W2Ru2Cu3Ni (Fmmm); RPA@r2SCAN; excess enthalpy over a mechanical mixture of P4/mmm WRuNi₂ and P4/mmm WRuCu₂: 1.279 meV/atom